| Compound | Symmetry | Theory | CIELAB lightness | a* | CIELAB b* | C*ab |
|---|---|---|---|---|---|---|
| Sc3MgZr2 | P4/mmm | DFT-r2SCAN | 79 | 0.00 | 4 | 4 |
| L12 Fe3Pt | Pm-3m | DFT-r2SCAN | 80 | 1 | 3 | 3 |
| TiTa5Ru6 | Immm | DFT-r2SCAN | 79 | 1 | -3 | 3 |
| Hf2Ni4GaAl | P-3m1 | DFT-r2SCAN | 71 | -1 | -3 | 3 |
| PaCuPO | P4/nmm | DFT-r2SCAN | 74 | -4 | 1 | 4 |
| Sr2Mg3Zn6 | Cmmm | DFT-r2SCAN | 87 | 1 | 3 | 4 |
| MgZr2Ru5Si2 | P4/mbm | DFT-r2SCAN | 77 | -1 | 1 | 1 |
| MgHf2N3 | Pnma | DFT-r2SCAN | 61 | 21 | 42 | 47 |
| ScZr6In | P-6m2 | DFT-r2SCAN | 81 | 1 | 1 | 2 |
| PdTi4S8 | C2/m | DFT-r2SCAN | 66 | 5 | 4 | 6 |
| Sr2NiRh3As4 | P-4m2 | DFT-r2SCAN | 74 | 1 | 9 | 9 |
| Zr6TiAs2 | P-62m | DFT-r2SCAN | 81 | -2 | 12 | 12 |
| Nb2VSi2 | P4/mbm | DFT-r2SCAN | 77 | 0.00 | 3 | 3 |
| RuRh5Ga6 | Immm | DFT-r2SCAN | 75 | -3 | 3 | 4 |
| YNiAl2 | Cmmm | DFT-r2SCAN | 74 | 1 | 10 | 10 |
| Hf2ZrNi4P4 | Pm | DFT-r2SCAN | 75 | -1 | 3 | 3 |
| YMg11Pd | C2/m | DFT-r2SCAN | 87 | 0.00 | -3 | 3 |
| Mg2Pd4InSn | R-3m | DFT-r2SCAN | 77 | 17 | 35 | 39 |
| La8NSe4S3 | R-3m | r2SCAN+rVV10 | 50 | 36 | 9 | 37 |
| La4RuZn | F-43m | DFT-r2SCAN | 83 | 0.00 | 4 | 4 |
| W2As3 | P21/m | DFT-r2SCAN | 73 | 1 | 0.00 | 1 |
| TiCuAuAl | F-43m | DFT-r2SCAN | 68 | 4 | -1 | 4 |
| HfZrInC | P-3m1 | DFT-r2SCAN | 76 | -2 | 2 | 3 |
| Mn3Ni4Zn | R-3m | DFT-r2SCAN | 74 | 2 | 7 | 7 |